DFT results

[r2SCAN] Si (space group Fd-3m, no. 227), Si-site Pd impurity at the Frank partial bounding an extrinsic stacking fault, Burgers vector 1/3⟨111⟩, line along ⟨110⟩, fault plane (111), core structure: 5/7 ring, with every atom fourfold, one defect per 15.4 Å of line (remark: this method missed its lab check): defect–dislocation binding energy at EF = EV + 0.16 eV, positive for attraction = 1.59 eV, defect–dislocation binding energy at EF = EV + 0.42 eV, positive for attraction = 1.66 eV
[r2SCAN+rVV10] OH-terminated α-cristobalite SiO₂(101) with 4.9 OH nm⁻² as single silanols, reaction Ge-O-H* + GaMe3 → Ge-O-GaMe2* + CH4 (next cycle's ligand exchange; following O-H* + GeCl4 → O-GeCl3* + HCl and then O-GeCl3* + H2O → O-GeCl2(OH)* + HCl and then O-GeCl2(OH)* + H2O → O-GeCl(OH)2* + HCl and then O-GeCl(OH)2* + H2O → O-Ge(OH)3* + HCl; the grafted Ge is bonded to one O of the surface), 1.63 nm² surface cell (remark: charges from the smooth valence density): Bader charge on the reacting O atom in the transition state = -1.25 e, Bader charge on the reacting H atom in the transition state = 0.47 e, Bader charge on the reacting Ga atom in the transition state = 1.38 e, Bader charge on the reacting C atom in the transition state = -0.50 e
[r2SCAN] amorphous In-Ga-Zn-O (In:Ga:Zn = 2:3:1), O atom (bonded to 2 In and 1 Ga; 3.76 Å from the defect) at an O vacancy (charge +2; the missing O was bonded to 1 In and 2 Ga; nearest metals Ga at 2.2 Å, In at 2.2 Å, Ga at 2.8 Å, Zn at 3.0 Å and In at 3.1 Å) (remark: not checked against measurements; a learned potential made the glass; without the cell's charged background, about 0.2 eV higher per unit of positive charge; with the core hole its sign may differ): O 1s binding energy shift in the initial-state approximation, relative to the O mean in the pristine film = -0.10 eV, initial-state O 1s core-level binding energy shift relative to the same atom in the defect-free structure = -0.26 eV
[RPBE] Ru-for-Si substitution at the (011) twin interface in TiSi₂ with the C54 structure, one impurity atom per 1.13 nm², a being the shortest cell edge and c the longest (remark: not checked against measurements; the fracture surfaces are metastable): Rice-Wang change in cleavage work per impurity atom (negative when embrittling), impurity at its minimum-energy site on either cleaved surface = -0.92 eV